{"compound": "monoclinic Au1 Ga3 Y2", "space_group": "Cm", "method": "r2SCAN meta-GGA", "mean Bader basin volume (Y) [Å³]": 16.2, "mean Bader basin volume (Au) [Å³]": 27.1, "mean Bader basin volume (Ga) [Å³]": 20.9}
{"compound": "trigonal O8 P2 Rb2 Ti1", "space_group": "P-3", "method": "r2SCAN meta-GGA", "shear modulus [GPa]": 23.7, "Young's modulus [GPa]": 60.7, "Poisson ratio": 0.28, "density [g/cm³]": 3.27, "hydrostatic bulk modulus [GPa]": 46.3, "universal anisotropy index": 1.4}
{"compound": "rhombohedral Al3 Ca2 Pt1", "space_group": "R-3m", "method": "r2SCAN meta-GGA", "width of hyperbolic range [eV]": 0.00, "mean interband ε2 from 800 to 2500 nm": 37}
{"compound": "rhombohedral Bi1 Br1 Sb1 Se1", "space_group": "R-3m", "method": "r2SCAN+rVV10", "hole mass (in the ab plane) [m_e]": 1.1, "hole mass (along c) [m_e]": 7.9}